DFT results

Task: estimate the r²SCAN result for CdAsP [I212121].
Answer: orientationally averaged coefficient of linear thermal expansion αL at 300 K from fully quasiharmonic r²SCAN calculations 8.9 ×10⁻⁶ K⁻¹, percentage of the positive CTE contribution offset by negative-Grüneisen modes at 300 K (r2SCAN) 7 %, r²SCAN coefficient of thermal expansion along the direction of lowest expansion at 300 K 3.6 ×10⁻⁶ K⁻¹ and r2SCAN linear thermal expansion coefficient (LTEC) along the direction of maximum expansion at 300 K 14.2 ×10⁻⁶ K⁻¹

Q: What does r²SCAN give for Co2B [#140]?
A: The orientationally averaged coefficient of linear thermal expansion αL at 300 K from fully quasiharmonic r²SCAN calculations is 10.1 ×10⁻⁶ K⁻¹ and the percentage of the positive CTE contribution offset by negative-Grüneisen modes at 300 K (r2SCAN) is 0.00 %.

Task: estimate the r²SCAN result for scheelite-type ZrGeO4.
Answer: orientationally averaged coefficient of linear thermal expansion αL at 300 K from fully quasiharmonic r²SCAN calculations 4.9 ×10⁻⁶ K⁻¹, percentage of the positive CTE contribution offset by negative-Grüneisen modes at 300 K (r2SCAN) 2 %, r²SCAN coefficient of thermal expansion along the direction of lowest expansion at 300 K 3.5 ×10⁻⁶ K⁻¹ and r2SCAN linear thermal expansion coefficient (LTEC) along the direction of maximum expansion at 300 K 7.4 ×10⁻⁶ K⁻¹

Q: What does r²SCAN give for Pd5Mg2 [#12]?
A: The orientationally averaged coefficient of linear thermal expansion αL at 300 K from fully quasiharmonic r²SCAN calculations is 14.9 ×10⁻⁶ K⁻¹ and the percentage of the positive CTE contribution offset by negative-Grüneisen modes at 300 K (r2SCAN) is 0.00 %.